Simulation summary

With PET-OMat-S (machine-learned potential), we obtain for the Ni-Ag-Cu-Al compound NiAgCu<sub>4</sub>Al<sub>2</sub> [R3m] a G<sub>VRH</sub> of 31.82 GPa, an aggregate Young's modulus Y (VRH) of 88.40 GPa, a stiffness matrix element C11 of 223.0 GPa, a stiffness matrix element C12 of 100.1 GPa, a stiffness matrix element C13 of 78.32 GPa and a stiffness matrix element C33 of 236.5 GPa.
With rSCAN, we obtain for VBr<sub>2</sub> (vanadium(II) bromide) [P-3m1] (keeping the VI<sub>2</sub> lattice) a largest atomic spin magnetic moment of 2.600 Bohr magnetons.